According to PBE0-D3(BJ), the gas-phase reaction Ti(NMe2)4(C2H4) → Ti(NMe2)4 + C2H4 (remark: a ligand is only loosely held) has a shortest Ti-C distance to the leaving ligand in the reactant of 4.211 Å, a maximum Ti-C distance to the leaving ligand in the reactant of 4.477 Å, a sum of Wiberg-Mayer bond orders to the leaving ligand of 0.00, a sum of Bader atomic charges over the leaving ligand in the reactant of 0.00 e and an unrelaxed electronic dissociation energy of 20 kJ mol⁻¹.